We ran the study of adsorption in the RPA (on RPBE's orbitals and structures) on a hexagonal NiP2W(0001) slab (P6_3/mmc) and found that its energy of CO on one atom less that at its best other site, in the RPA is -0.32 eV. We ran derived from HSE06, and from the study of a defect (r2SCAN, against HSE06's band edges) on Co_Fe in monoclinic FeSbSe (P2_1/c) and found that its formation energy of the ionised donor at the conduction-band bottom is 0.40 eV. When rhombohedral AlLa2Pt6 (R-3m) is calculated with DFT (r2SCAN), the magnetic moment is 0.00 μB per atom. When a hexagonal Tc3Th5(11-22) slab (P6_3/mcm) is calculated with r2SCAN+rVV10, the surface energy is 1.38 J/m². When a hexagonal BeNi3Ti2(11-20) slab (P6_3/mmc) is calculated with DFT (r2SCAN), the work function is 4.36 eV. We ran DFT (r2SCAN) on monoclinic Ge4O9Pb (C2) and found that its electrons' distance to the next band at their edge is 1.55 eV, its holes' least distance to the next band, among the states near their edge is 0.12 eV, its hole mass in the lightest direction is 2.14 mₑ, its hole mass in the heaviest direction is 16.24 mₑ, its distance from the holes' edge to the other spin's is 0.00 eV and its holes' distance to the next band at their edge is 0.34 eV. We ran DFT (r2SCAN) on the (110) surface of Y2Ni21B6 (Fm-3m) and found that its surface energy is 2.34 J/m². We ran r2SCAN+rVV10 on BaCaPb (Pnma) and found that its density is 5.57 g/cm³, its energy above competing phases is -53 meV/atom and its cohesive energy is 3.30 eV/atom. When Cu_i in monoclinic ordered Sc0.25Ga0.75N (Cm) is calculated with a hydrogen-like model (on r2SCAN's band mass) (remark: a hydrogen-like estimate), the defect's donor level by DD-RSH-CAM, below the conduction-band bottom is 0.03 eV. When the (130) surface of Ti4SnN2 (Cmcm) is calculated with the study of adsorption in HSE06 (starting from r2SCAN's structures), the adsorption energy of Cl by HSE06 is -2.522 eV. We ran DFT (r2SCAN) on cubic Ir4LuTh (F-43m) and found that its spin polarisation of the current, negative for the minority spin is 0.00 %, its lowest plasma frequency of any direction is 3.48 eV, its highest plasma frequency of any direction is 3.48 eV, its resistivity times mean free path is 14.7 10⁻¹⁶ Ω m², its resistivity times mean free path, along the best axis is 14.7 10⁻¹⁶ Ω m² and its resistivity times mean free path, along the worst axis is 14.7 10⁻¹⁶ Ω m². We ran r2SCAN+rVV10, against HSE06's band edges on vanadium substituting for Sn in orthorhombic F7OPSn (Pbca) and found that its defect's donor level, below the conduction-band bottom is 4.36 eV, its defect's acceptor level, above the valence-band top is 6.00 eV, its defect's deepest level, from the nearer band edge is 2.67 eV, its peak of the defect's emission is 3.27 eV and its defect's classical barrier to capture is 2.45 eV. When orthorhombic Sc9Te2 (Cmc2_1) is calculated with r2SCAN+rVV10, the volume is 23.7 Å³ per atom. We ran DFT (r2SCAN) on Ra3Te2O9 (P63/mmc) and found that its volume is 16.3 Å³ per atom. We ran DFT (r2SCAN) on orthorhombic Pt5SiZn2 (Pbam) and found that its bulk modulus is 218 GPa. When monoclinic CaClGaO2 (C2/m) is calculated with r2SCAN+rVV10, the electron effective mass is 0.42 electron masses. When trigonal AsB8O24Sb7Sr24 (P-3m1) is calculated with r2SCANh, the formation energy is -2.61 eV per atom. We ran DFT (r2SCAN) on neutral Vac_O in monoclinic CaLaNaO6Ru (Pc) (O-rich) and found that its formation energy is 0.72 eV. When orthorhombic AsLa3N2 (Pmmn) is calculated with DFT (r2SCAN), the magnetic moment is 0.00 μB per atom. When Y16CuRu15O48 (P-1) is calculated with DFT (r2SCAN), the formation energy is -2.44 eV per atom. When triclinic As4O9Sm2 (P-1) is calculated with hybrid DFT (HSE06) (remark: 4f levels left out), the calculated band gap is 4.43 eV. We ran DFT (r2SCAN) on hexagonal As4NaPd6 (P-6m2) and found that its volume is 16.6 Å³ per atom. When orthorhombic AgSbSe3 (Pnma) is calculated with r2SCANh, the density is 5.78 g/cm³ and the energy above competing phases is 80 meV/atom. We ran r2SCAN+rVV10 on orthorhombic Bi2GeO5 (Cmc2_1) and found that its electrons' distance to the next band at their edge is 1.33 eV, its holes' least distance to the next band, among the states near their edge is 0.23 eV, its hole mass in the lightest direction is 0.82 mₑ, its hole mass in the heaviest direction is 7.56 mₑ, its distance from the holes' edge to the other spin's is 0.00 eV and its holes' distance to the next band at their edge is 0.50 eV. We ran DFT-LDA on TiPtZn2 (Fm-3m) and found that its density is 11.36 g/cm³, its energy above competing phases is 53 meV/atom and its states at Fermi level is 0.61 per eV per atom. When cubic La32N31S (Pm-3m) is calculated with DFT (r2SCAN), the density is 6.76 g/cm³, the energy above competing phases is 16 meV/atom, the cohesive energy is 5.88 eV/atom and the states at Fermi level is 0.08 per eV per atom. When triclinic Fe3H4Li12O32P8Sn (P-1) is calculated with r2SCAN+U, the volume is 9.9 Å³ per atom. We ran DFT (r2SCAN) on Heusler Au2GdIn and found that its formation energy is -0.74 eV per atom. When rhombohedral B24IrTi11 (R-3m) is calculated with DFT (r2SCAN), the bulk modulus is 262 GPa. When monoclinic S2Ta3Te4 (C2/m) is calculated with r2SCAN+rVV10, the volume is 25.1 Å³ per atom. When half-Heusler RuSbTa is calculated with r2SCAN+rVV10, the bulk modulus is 197 GPa. We ran DFT (r2SCAN) on monoclinic LiMo3O8 (C2/m) and found that its bulk modulus is 40 GPa.